Calculated properties

- In12NiCo3 in #38: DFT (PBEsol) mixing enthalpy with respect to P42/mnm CoIn3 and P42/mnm NiIn3 0.846 meV/atom